Formula	Symmetry	Case	Functional	Remark	Result
amorphous InGaZnO₄	-	O atom (bonded to 2 In and 2 Zn; to 2 In and 1 Zn without the defect; 3.18 Å from the defect) at interstitial H (charge +1; as a hydroxyl; nearest metals Zn at 2.3 Å, Zn at 2.3 Å, Zn at 2.5 Å, In at 2.6 Å and Ga at 2.9 Å)	LAK on r²SCAN geometries	such values missed their lab check; a learned potential made the glass	¹⁷O quadrupolar coupling constant C_Q 2.78 MHz
β-Ga₂O₃	C2/m	hafnium-for-gallium substitution, octahedral Ga site, +1 charge state, free-carrier scattering neglected, directionally averaged	PBEsol (partly with r²SCAN force constants) + T-matrix and Boltzmann transport	the same calculation in r2SCAN missed its lab check on dopants that give free carriers; the defect's scattering is probably a little low	lattice thermal conductivity at 300 K for a defect concentration of 1 × 10¹⁷ cm⁻³ 17.0 W m⁻¹ K⁻¹; lattice thermal conductivity κ_L (300 K, 1e18 defects/cm³) 16.9 W m⁻¹ K⁻¹; κ_lat(300 K) at a defect concentration of 1×10¹⁹ cm⁻³ 16.3 W m⁻¹ K⁻¹; lattice contribution to the thermal conductivity at 300 K with 1 × 10²⁰ defects per cm³ 13.3 W m⁻¹ K⁻¹; phonon thermal conductivity at 300 K and a defect density of 1 × 10²¹ cm⁻³ 7.63 W m⁻¹ K⁻¹
Ge–H oxidation in Ge(SiH₃)₂(OH)–H (SiGe cluster model) by H₂O₂(aq)	-	oxidation by a one-step mechanism, 1 mol dm⁻³ etchant, 3 explicit water molecules added	ωB97M-V/C-PCM//B3LYP-D4	this method missed its lab check	reactant-complex free energy at 25 °C, referenced to the free reactants 18.8 kJ mol⁻¹; free energy of the product complex with respect to the isolated reactants at 25 °C -363.8 kJ mol⁻¹
a single Ru adatom on Cu(111) with Sn in a quarter of its top layer	-	-	r²SCAN+rVV10	functionals disagree on its spin; the added element's arrangement is assumed	d_TS(ad–Cu), shortest, lowest-barrier hop 2.31 Å; height above the topmost atom of the clean surface at the saddle point of the lowest-barrier hop 1.28 Å; Bader charge at the saddle point of the lowest-barrier hop -0.05 e; adatom local spin magnetic moment, magnitude, by Hirshfeld analysis at the saddle of the minimum-barrier hop 2.09 Bohr magnetons
gaseous SiMe(OEt)	-	name: ethoxo(methyl)silicon	ωB97X-D3(BJ)	-	central atom–ligand distance d(Si–C) 1.889 Å; distance between the silicon and oxygen atoms 1.655 Å; C–Si–O angle 97 degrees
wurtzite Zn₀.₆₇Mg₀.₃₃O with 4.17% Li on the cation sublattice compensated by V_O on 2.08% of O sites	-	σ = 0, single SQS configuration, Zn₃₀Mg₁₆Li₂O₄₇	r²SCAN	not checked against measurements	electromechanical coupling coefficient k_t² 13.6 %
AlN	P6₃mc	ordered alloy with C substituting for 1 of 8 N atoms, wurtzite structure, neutral Al8N7C cell of symmetry Cm, in shear on (10-10) along [-12-10], other stresses relaxed	r²SCAN	the cell distorts with no load, and only one orientation of that was followed	μ_tot per 16-atom cell (shear strain γ = 17.5%) 1 Bohr magnetons; μ_tot per 16-atom cell (shear strain γ = 21%) 0.98 Bohr magnetons; μ_tot per 16-atom cell (shear strain γ = 22.8%) 0.95 Bohr magnetons; μ_tot per 16-atom cell (shear strain γ = 24.5%) 0.84 Bohr magnetons
zero-bias junction of w-ZnO(0001) with Nb-terminated NbN(111) on both sides	-	8 cation planes thick, rock-salt NbN strained to fit the film, single domain, planes counted from the interface that the polarization points away from	r²SCAN+rVV10	not checked against measurements; an interface reacted	layer-resolved out-of-plane cation–anion polar shift (cation layer 1) 0.66 Å; layer-resolved out-of-plane cation–anion polar shift (cation layer 2) 0.67 Å; layer-resolved out-of-plane cation–anion polar shift (cation layer 3) 0.66 Å; layer-resolved out-of-plane cation–anion polar shift (cation layer 4) 0.65 Å; layer-resolved out-of-plane cation–anion polar shift (cation layer 5) 0.64 Å; layer-resolved out-of-plane cation–anion polar shift (cation layer 6) 0.64 Å
charge-compensated Zn-doped tetragonal ZrO₂ (P42/nmc) with Zn on 3.12% of cation sites and vacancies on 1.56% of O sites	-	epitaxial constraint: polar phase (001), biaxial strain 0%, orientation of lowest energy for this phase, 1 SQS, Zr₃₁ZnO₆₃	LDA	the same calculation in r2SCAN+rVV10 missed its lab check	mean static k value at fixed strain 43.3; zero-frequency out-of-plane permittivity, strain-clamped, with in-plane fourfold axis 55.2; lowest principal static κ at fixed strain 20.1; intermediate principal static dielectric constant at constant strain 54.3; largest principal static dielectric constant at fixed strain 55.6
SiBr₃Cl(ads) → SiBr₃(ads) + Cl(ads) on Si-terminated Mo₃Si(110)	-	-	harmonic transition-state theory on RPBE//rev-vdW-DF2	DFT didn't follow the whole path	log10 of the site-normalized backward rate constant in s⁻¹ at unit coverages, 300 °C -0.4; log10 of the reactive sticking coefficient at 300 °C -11.3
MgAlSi	Pnma	r²SCAN geometry, b < a < c setting	LAK + Boltzmann transport with a constant mean free path	the same calculation in r2SCAN missed its lab check; a component's sign depends on the scattering that is assumed; so anisotropic that a polycrystal's value can lie far from the mean	ordinary Hall coefficient for B ∥ a and ω_cτ ≪ 1 at 295 K (R_H < 0 for electrons) -0.220 ×10⁻¹⁰ m³/C; ordinary low-field Hall coefficient R_H for B ∥ b at 295 K (negative for electrons) -1.51 ×10⁻¹⁰ m³/C; ordinary Hall resistivity per unit field ρ_H/B at 295 K for weak B along c (negative for electron-like conduction) -0.965 ×10⁻¹⁰ m³/C; ordinary Hall coefficient R_0 in the weak-field limit at 295 K, averaged over directions (negative for electron-like carriers) -0.899 ×10⁻¹⁰ m³/C
the gas-phase dissociation InMe2(CH2SiMe3) → InMe(CH2SiMe3) + CH3	-	-	PBE0-D3(BJ)//ωB97X-D3(BJ)	not checked against measurements	dissociation energy at 0 K 2.59 eV
an intermediate of the gas-phase ligand exchange MoH2Cp2 + Al(CH3)3 → MoH2(CH3)Cp + Al(CH3)2Cp	-	singlet, with both the old and the new bonds	PBE0-D3(BJ)//ωB97X-D3(BJ)	not checked against measurements	H(298 K) − ΣH(free reactants, 298 K) 157.3 kJ mol⁻¹
GaAs	F4̄3m	Li interstitial at the (111) ISF, charge state +1	HSE06 on r²SCAN geometries (VASP)	not checked against measurements; a relaxation didn't converge; uncertain by about 0.005 eV from the potential step across the fault	minimum segregation energy over sites in the planar fault, for the side of the polar fault on which the defect has the lower energy, negative if bound to the fault -0.020 eV
HfSi	Pnma	(100) face, outer planes as cut: Hf/Si/Si/Hf at depths of 0.0/0.9/1.5/2.4 Å, axes: 6.9 × 3.8 × 5.2 Å	r²SCAN+rVV10//rev-vdW-DF2	not checked against measurements	surface energy 2.85 J/m2
a single Mo adatom on chlorinated monoclinic HfO2(-111), with 2.3 terminal Cl and 6.9 bridging Cl per nm²	-	including any reaction with the surface	HSE06+D3(BJ)//r²SCAN+rVV10	the same calculation in r2SCAN+rVV10 missed its lab check; it reacts with the surface, and a lower structure may well be missing; the program warned about an electronic state	adatom binding energy E_b, free-atom reference (positive = bound) 1.60 eV
HfO₂:(In,Nb) in the polar Pca2₁ phase, on 6.25% and 6.25% of cation sites respectively	-	σ = 0, Hf₂₈In₂Nb₂O₆₄ SQS (one configuration), homogeneous P reversal through P4_2/nmc	HSE06 on r²SCAN+rVV10 geometries	not checked against measurements; the tetragonal structure is distorted	ferroelectric switching barrier 66.5 meV per formula unit
CdS	P6₃mc	substitutional N solute on the S site at the (0001) deformation fault (I2), charge state -1	PBEsol on r²SCAN geometries	not checked against measurements	dopant segregation energy at the site closest to the fault plane, taken from the side of the polar fault with the lower dopant energy, negative values meaning segregation is favored 0.043 eV; dopant segregation energy at the most favorable site near the fault, taken from the side of the polar fault with the lower dopant energy, negative values meaning segregation is favored 0.014 eV
standard-density a-SiO₂ network prepared by the bond-switch technique	-	reaction Si-O + H2O → Si-OH + H-O of one molecule with one Si-O bond, one typical bond, r = 1.61 Å, θ(Si–O–Si) = 166°, nearest neighbors of attacked Si: 4 O, of leaving O: 2 Si	PBE0-D3(BJ) on r²SCAN+rVV10 geometries	barely checked against measurements; the glass is a bond-switching model; probably about 0.2 eV too low, to judge by coupled cluster on molecules; the highest of 2 saddles; the attacked bond doesn't fully break; a higher saddle may lie on the way	E_TS (vs. free gas + empty glass) 1.63 eV; activation energy relative to the molecule's lowest-energy state next to the bond 1.96 eV
the reaction CH2NC* → CHNC* + H* on Si-terminated IrSi(011) (axes b < a < c)	-	-	optB88-vdW//rev-vdW-DF2	not checked against measurements	surface reaction energy ΔE, each adsorbate in its own cell 0.64 eV
Ru dopant at the coincidence-site-lattice interface between Cu(111) and two stacked graphene sheets	-	0.66 nm² per solute atom, 12:13 coincidence of surface unit cells, 16.1° in-plane rotation, strain in graphene of -1.5% and -1.5%	r²SCAN+rVV10	not checked against measurements; an idealized interface, with no sites tried inside the graphene	lowest segregation energy, referenced to a substitutional site in bulk Cu (negative values favour segregation) 0.15 eV
Si2N2O on Si(001)	-	Si atom (bonded to 1 H at 1.47 Å and 3 Si at 2.36 to 2.44 Å; 1.0 Å into the Si from the interface) in a stack	HSE06 ΔSCF	atoms' shifts narrowly missed their lab check; one small model of the interface; the frozen core made Si's shifts 12% too large in test molecules	ΔE_B(Si 2p) referenced to the average line position inside the silicon 0.17 eV
amorphous Ga-Zn oxide (Ga:Zn = 1:1)	-	O atom (bonded to 1 Ga and 3 Zn; 4.00 Å from the defect) at an O vacancy (charge 0; the missing O was bonded to 2 Ga and 1 Zn; nearest metals Zn at 1.6 Å, Ga at 1.6 Å, Ga at 2.7 Å, Zn at 3.7 Å and Ga at 3.7 Å)	r²SCAN	not checked against measurements; a learned potential made the glass; with the core hole its sign may differ	O 1s binding energy shift in the initial-state approximation, relative to the O mean in the pristine film 0.12 eV; O 1s binding energy shift in the initial-state approximation, relative to the same atom without the defect -0.05 eV
beta-Si₃N₄	-	carbon interstitial defect, spin-polarized, total moment 0 μB at charge state +2 and 1 μB at charge state +1	HSE06	other motions may carry the capture; such barriers missed their lab check, and real ones can be far lower	Marcus electron-capture barrier, q = +2 2.49 eV
gaseous Rh(NH2)	-	name: amidorhodium	CCSD(T)//ωB97X-D3(BJ)	not checked against measurements	vertical IE 7.50 eV; adiabatic IP 7.52 eV; vertical electron affinity 0.79 eV; adiabatic electron affinity (EA_a) 0.92 eV
polar o-phase (Pca21) Hf₀.₅Zr₀.₅O₂ (110) film with 8 layers of metal ions and vacuum on both sides	-	5 H₂O adsorbed for every 37 Å² of each face, alternately stacked Hf and Zr planes, polar direction parallel to c	r²SCAN+rVV10	not checked against measurements	ratio of mid-film to bulk polar displacement along the bulk polar direction 94 %; in-plane polar displacement of cations relative to anions at the film centre (magnitude) 0.272 Å; out-of-plane polar displacement of cations relative to anions at the film centre (magnitude) 0.000 Å
reaction SiHI3* → SiHI2* + I* on Si-terminated ZrSi2(021) (axes c < a < b)	-	-	optB88-vdW//rev-vdW-DF2	the same calculation in rev-vdW-DF2 missed its lab check; no saddle, as the path falls straight to the products	maximum energy along the proposed reaction path, relative to the adsorbed reactant 0.08 eV; barrier along the proposed path, relative to the gas-phase reactant -0.76 eV
clean W(110)	-	(cyclopentadienyl)tris(dimethylamido)hafnium adsorbed on a full inhibitor layer of aniline (bound by aniline → C6H6N* + ½ H2; 2.0 per nm²), less one molecule per cell,, 1.48 nm² surface unit cell	r²SCAN+rVV10	-	minimum C(molecule)–W(surface) distance 2.16 Å; z-position of the precursor Hf relative to the top heavy atom of the undisturbed layer 1.9 Å; Bader net charge of the adsorbate -1.14 e
Sn-substituted perovskite BaTiO₃ (5 Sn on Ti sites per 8 formula units)	-	single quasirandom configuration, fully relaxed at zero pressure	LDA	not checked against measurements	E_form from 0.375 perovskite-type BaTiO₃ and 0.625 perovskite-type BaSnO₃ -1.1 meV per formula unit
clean Co(0001)	-	surface Co atom (bonded to 9 Co, and to Cl and Mo of the adsorbate; 0.1 Å above the adsorbate-free surface's top heavy atom) beside reacted MoO2Cl2 (split into ClMoO2 (on Co) and Cl (on Co)), coverage 1.19 × 10¹⁴ cm⁻²	RPBE ΔSCF on r²SCAN+rVV10 geometries	its lab check passed, but had no case like this; other products may be lower; about the mean of a spin-split line	Co 2p3/2 chemical shift referenced to the substrate's own Co 2p3/2 line -0.18 eV
OH-terminated amorphous TiO₂ (4.1 OH nm⁻²)	-	reaction O-H* + TiCl4 → O-TiCl3* + HCl at a full inhibitor layer of butanethiol (bound by BuSH + OH* → C4H9S* + H2O; 2.7 per nm²), 1.46 nm² surface unit cell	ωB97M-V//r²SCAN+rVV10	not checked against measurements; an unconfirmed saddle; one patch of a glass that a learned potential made	apparent barrier (transition state vs. separated reactants) -0.66 eV; activation energy E_a referenced to the adsorbed state 1.04 eV; transition-state energy difference between the inhibited and uninhibited surfaces (inhibited − uninhibited, each at its best site) 0.32 eV
interstitial H in amorphous In-Ga-Zn oxide (In:Ga:Zn = 5:1:6)	-	162-atom sample no. 5, Fermi level at the conduction band minimum, against ½H2	HSE06	a learned potential made the glass; not checked against measurements	lowest defect formation energy over all sites, charge state +1 -1.10 eV; defect formation energy at the lowest-energy site (q = -1, only the hydride counted for q = -1) 0.58 eV